{"formula": "HfCdO3", "sg": "R-3", "xc": "r²SCAN", "energy of formation [eV/atom]": -2.84}
{"formula": "NbTaBiAlO8", "sg": "P2", "xc": "r²SCAN", "energy of formation [eV/atom]": -2.69}
{"formula": "InZnCaBa", "sg": "F-43m", "xc": "HSE06", "remark": "doubtful: it includes the strain energy of another functional's geometry", "energy of formation [eV/atom]": -0.29}
{"formula": "MnMoNbTa", "sg": "P4mm", "xc": "MS0", "remark": "doubtful: it includes the strain energy of another functional's geometry", "energy of formation [eV/atom]": -0.16}
{"formula": "Ta3Te2Se4", "sg": "Cm", "xc": "LDA", "remark": "doubtful: it includes the strain energy of another functional's geometry", "energy of formation [eV/atom]": -0.66}
{"formula": "CrSeBr", "sg": "P3m1", "xc": "rVV10", "energy of formation [eV/atom]": -0.75}
{"formula": "GaMnMg2N4", "sg": "Pmn2_1", "xc": "HSE06", "energy of formation [eV/atom]": -0.38}
{"formula": "Ag3Te2", "sg": "P-42_1m", "xc": "MS-B86bl", "remark": "doubtful: it includes the strain energy of another functional's geometry", "energy of formation [eV/atom]": -0.06}